Formula	Case	Theory	Remark	Bond length Si-H [Å]	Bond length Si-Si [Å]	Bond length Si-O (to the adsorbate) [Å]
Si(100)-(2×1):H with H–Si–Si–H dimers	surface Si atom (bonded to H and 2 Si, and to O of the adsorbate; 0.1 Å above the adsorbate-free surface's top heavy atom) beside reacted MoOCl4 (split into Cl4Mo (on H) and O (on Si)), coverage 0.85 per nm²	r²SCAN+rVV10	other products may be lower	1.49	2.35	1.66